Compound, Space group, Theory, C_abs/V of a small sphere in water (400–700 nm) [μm²/μm³], C_abs/V of a small sphere in water (700–1350 nm) [μm²/μm³]
GaZnMg2, No. 38, r2SCAN meta-GGA, 7.3, 2.9
AlZnMg2, No. 47, r2SCAN meta-GGA, 5.7, 2.2
GaPd5, No. 12, r2SCAN meta-GGA, 18, 4.2
Zn2Cu3Si, No. 194, r2SCAN meta-GGA, 10, 4.0
Au2Cu3Pt, No. 65, r2SCAN meta-GGA, 21, 4.2
LaCu2Sn2, P21/m, r2SCAN meta-GGA, 16, 6.9
alpha-ThC2, -, r2SCAN meta-GGA, 47, 4.6
ThCr2Si2-type Co2ScSi2, -, r2SCAN meta-GGA, 17, 6.3